First-principles data

homogeneous gas-phase ligand-transfer reaction [Ni(allyl)(Cp)] + Si2H6 → [NiH(Cp)] + CH2CHCH2SiH2SiH3; PW6B95-D3(BJ)//ωB97X-D3(BJ) (remark: not checked against measurements); H(products) − H(reactants) at 298 K 98.7 kJ mol⁻¹
clean (0001) surface of ruthenium, reaction [C2H5O]* + Hf(MeCp)2Me(OMe) → Me* + [C2H5O]Hf(MeCp)2(OMe) (Hf(MeCp)2Me(OMe) = methoxo(methyl)bis(methylcyclopentadienyl)hafnium) at a full inhibitor layer of ethanol (bound by EtOH → C2H5O* + ½ H2; 5.7 per nm²), less one molecule per cell,, 1.57 nm² supercell; r2SCAN+rVV10 (remark: not checked against measurements); reaction energy to the adsorbed products, relative to the separated reactants -0.58 eV
SiI2N(C(CH3)(NCH3))(CH3) adsorbed on Ni/Si-terminated NiSi(111); rev-vdW-DF2 (remark: some starts fell apart, so it may be short-lived); Bader charge on the adsorbate (net) -1.44 e; work function change upon adsorption at one adsorbate per 1.16 nm² -0.44 eV; highest harmonic vibrational frequency of the adsorbate 3019 cm-1
Pca2₁ Hf0.5Zr0.5O2 with 3.12% Ba on cation sites, compensated by vacancies on 1.56% of O sites, (111) film, εxx = εyy = -3%, single SQS cell (Zr16Hf15BaO63); PBEsol (remark: not checked against measurements); average low-frequency dielectric constant at constant strain 23.6; film k value (static, out-of-plane, fixed strain) 25.5; one third of the trace of the optical dielectric tensor 5.34; ε11^S (static, a = long axis) 20.2; ε22^S (static) 23.9; static dielectric constant parallel to the polarization axis c at constant strain 26.8
As substituting for Si at the coincidence interface of C54 TiSi2(001) with two sheets of graphene, substituting for Si 1.7 Å from the interface plane, one solute atom per 0.59 nm², matched at 1:4 surface cells, rotated by 0.1°, graphene strained by -2.8% and -3.4%, with a the shortest axis and c the longest; r2SCAN+rVV10 (remark: not checked against measurements; an idealized interface, with no sites tried inside the graphene); ΔE_seg from a substitutional site in bulk TiSi2 (negative = attractive) -0.49 eV
Sr2Pb3 (P4/mbm, No. 127), at the r2SCAN equilibrium geometry; r2SCAN + Boltzmann transport with a constant mean free path (remark: this method missed its lab check); apparent carrier concentration from the magnitude of the mean Hall coefficient at 295 K 1.47 ×10²² cm⁻³; μH/λ at 295 K (mean free path λ in nm) 1.95 cm²/(V s)
second transition state in the aqueous cleavage of the Al-N bond of Al(OH)2(H2O)-NHAl(OH)2(H2O) (a cluster model of AlN) by H2O2 (keeping its O-O bond), 3 further explicit waters, etchant at 1 mol/L, a path on which the metal first binds the new group; at this point: 2 H transfers; B3LYP-D4/C-PCM; Al–N distance to the leaving group 1.943 Å; unsigned wavenumber of the imaginary mode 350 cm-1
diamond cubic Si (Fd-3m), In on Si's site next to interstitial Si, in its lowest form at each charge; HSE06; defect relaxation volume for q = 0 20.1 Å³; min. slope of formation energy vs. (001) biaxial tensile strain across orientational variants of the defect, charge 0 -159 meV/%; upper bound over defect orientations of the formation energy change per unit tensile biaxial strain in the (001) plane, defect charge 0 -145 meV/%; rate of change of the formation energy with uniaxial-stress tensile strain along [110], q = 0, lowest value over orientations -103 meV/%; rate of change of the formation energy with uniaxial-stress tensile strain along [110], q = 0, highest value over orientations -41 meV/%
solid Hf(C5H5)2(CH6B)2 (CH6B has SMILES [BH3-]C), molecular crystal, space group Pna21, 4 formula units per primitive cell, hypothetical packing copied from the Zr analogue; rev-vdW-DF2; crystal density 1.897 g/cc; shortest unit-cell edge 9.204 Å; intermediate lattice parameter 9.236 Å; largest of the lattice parameters a, b and c 15.091 Å
ordered Hf0.5Zr0.5O2 (Pc, No. 7), Zr vacancy defect, total magnetic moment 1 μB for q = -3 and 0 μB for q = -4, metastable configuration at q = -4; DD-r2SCAN (remark: one charge is never the lowest (negative U); such values missed their lab check); spectral width of the emission at T = 0 K (e⁻ capture, initial q = -3) 0.61 eV
freestanding (-111)-oriented monoclinic ZrO2 (P21/c) thin film with a thickness of 5 cation layers, HF coverage of 4 per 44 Å² on each side; r2SCAN+rVV10 (remark: not checked against measurements); avg. bond length of surface O (CN = 3) 2.09 Å; avg. Bader charge of surface O (CN = 3) -1.29 e; avg. bond length of surface O (CN = 4) 2.22 Å; avg. Bader charge of surface O (CN = 4) -1.35 e; mean cation–H2O bond distance for 1-fold coordinated H2O at the surface 2.34 Å; mean net Bader charge of H2O attached to 1 cation at the surface 0.04 e
amorphous In2O3, O atom (bonded to 3 In at 2.06 to 2.10 Å), defect-free, quenched sample 3; r2SCAN (remark: such values missed their lab check; a learned potential made the glass); ¹⁷O quadrupole coupling constant (C_Q) 4.04 MHz; quadrupolar asymmetry parameter ηQ 0.20
gaseous MgCpBr, name: bromo(cyclopentadienyl)magnesium; ωB97X-D3(BJ); zero-point energy 2.328 eV
amorphous InGaZnO4, Zn atom (neighbours O at 1.88, 1.92, 1.98 and 2.18 Å; nearest metal In at 3.00 Å; 1.92 Å from the defect) at an O vacancy (charge +1; the missing O was bonded to 1 In and 3 Zn; nearest metals Zn at 1.9 Å, Zn at 2.0 Å, In at 2.2 Å, Zn at 2.4 Å and Ga at 3.4 Å); HSE06 on r2SCAN geometries (remark: not checked against measurements; a learned potential made the glass; it may ionize in a larger cell; the isotropic part lacks core polarization; this form is never the stable one in HSE06); contact hyperfine coupling to the Zn-67 nucleus 34.6 MHz; ⁶⁷Zn HFC tensor principal value of least magnitude 32.8 MHz; zinc-67 principal hyperfine parameter A of intermediate magnitude 33.0 MHz; largest-magnitude principal value of the ⁶⁷Zn hyperfine tensor 37.9 MHz
wurtzite Al0.75Sc0.25N with Mg on 2.08% of the cation sites and Zr on 2.08% of the cation sites, stress-free, one quasi-random Al34Sc12ZrMgN48 cell; r2SCAN (remark: not checked against measurements); unit-cell edge length a 3.239 Å; unit-cell parameter c 5.024 Å
an adlayer of EtCp on Rh(211), 1.78 nm² cell; rev-vdW-DF2; WF at 0.6 per nm² 4.58 eV; adsorbate Bader charge, averaged over the adlayer, at 0.6 adsorbates/nm² -0.10 e; WF at 1.1 per nm² 4.28 eV; adsorbate Bader charge, averaged over the adlayer, at 1.1 adsorbates/nm² -0.15 e; WF at 1.7 per nm² 3.95 eV; adsorbate Bader charge, averaged over the adlayer, at 1.7 adsorbates/nm² -0.20 e
pristine (111) facet of Cu, ordered monolayer of the thiol C8H18S (R-SH → RS* + ½ H2, R = octyl), molecular coverage 5.21 nm⁻², 2 per periodic cell; optB88-vdW on rev-vdW-DF2 geometries (remark: not checked against measurements; noisy by about 0.05 eV); Φ_bare 5.08 eV
bare TiN(100) surface, N atom (bonded to 2 C and Zr, and to Ti of the surface; one of 3 alike) of intact adsorbed Zr(NMe2)4, adsorbed at a surface density of 0.86 × 10¹⁴ per cm²; PBEsol ΔSCF on r2SCAN+rVV10 geometries (remark: its lab check passed, but had no case like this; the hole is probably overscreened in this small cell); N 1s binding energy (referenced to the Fermi level, calibrated to one measured line) 399.16 eV; N 1s relative binding energy (substrate line set to zero) 1.73 eV
orthorhombic Hf0.5Zr0.5O2(100) on amorphous SiO2, O atom (bonded to 2 Si at 1.67 to 1.70 Å, 1 Zr at 2.48 Å and 1 Hf at 2.53 Å; 0.3 Å into the amorphous SiO2 from the interface) in a stack; HSE06 ΔSCF (remark: atoms' shifts narrowly missed their lab check; one small model of the interface; the alloy is an ordered stand-in; includes this model's interface dipole); O 1s core-level shift relative to the mean binding energy inside orthorhombic Hf0.5Zr0.5O2 2.56 eV
OSG (SiCOH) with one methyl group per three Si atoms (modeled as Si30C10O55H30), reaction Si-O + H2O → Si-OH + H-O of one molecule with one Si-O bond, at the transition state for one 1.64 Å bond selected for low TS energy, attacked Si coordinated to 3 O and 1 C, leaving O to 2 Si at 124° to that bond; r2SCAN+rVV10 (remark: the glass is a bond-switching model); net Bader charge of the silicon atom under attack 3.14 e; QTAIM charge of the leaving O atom -1.56 e; net atomic charge of the molecule's O from Bader analysis -1.38 e; Bader effective charge of the H atom that undergoes transfer 0.66 e
amorphous In-Ga-Zn oxide (In:Ga:Zn = 1:1:2), O atom (bonded to 2 Ga and 1 Zn at 1.82 to 2.06 Å), defect-free, quenched sample 2; LAK on r2SCAN geometries (remark: such values missed their lab check; a learned potential made the glass); ¹⁷O quadrupole coupling constant (C_Q) -4.19 MHz
α-cristobalite SiO2(101) surface with 4.9 single silanol groups per nm², C atom (in C8H12HfNO2; bonded to 3 H and N; one of 2 alike) of the adsorbed product of the step O-Hf(C5H5)(NMe2)2* + HCOOH → O-Hf(C5H5)(NMe2)(O2CH)* + HNMe2 (earlier: HfCp(NMe2)3 binds at O-H and loses NMe2 as HNMe2), adsorbed at a surface density of 0.61 × 10¹⁴ per cm²; HSE06 ΔSCF on r2SCAN+rVV10 geometries (remark: not checked against measurements; the product may have lower forms); C 1s core-level shift (CLS) from the C site with 3 H and one N as bonded neighbors in gas-phase Hf(C5H5)(NMe2)3 0.12 eV
a shorted capacitor of polar (Pca21) Hf0.5Zr0.5O2 (111) between Rh(111) electrodes, 6 cation planes thick, ordered alloy, fcc Rh strained to fit the film, abrupt single-domain model, polarization counted from cubic fluorite, polarized from bottom to top, with one O vacancy just under cation plane 2 from the bottom (by its place in the cubic fluorite), on a site that is fourfold in the bulk, one per 45 Å², neutral cell; RPBE on r2SCAN+rVV10 geometries (remark: not checked against measurements; the defect is spread over several sites); uncorrected E_vac relative to O2 at 0 K 4.12 eV
YBr(NH2)⁺ + Br + 2e⁻ channel in electron ionization of gaseous YBr2(NH2); CCSD(T)//ωB97X-D3(BJ) (remark: not checked against measurements); thermodynamic threshold energy at 0 K 10.81 eV